DFT results

Compound & System & Functional & net spin within the atom's Voronoi cell [electrons] \\
\hline
silicon & Pt–Al complex ($\mathrm{Pt_{Si}}$–$\mathrm{Al_{Si}}$), charge 0, spin 1/2, about C1 symmetry, nucleus: Si with 4 Si at 2.34 to 2.35 Å, 6.12 Å from the atom with the most spin, mean of 2 alike & PBEsol on HSE06 geometries & 0.034 \\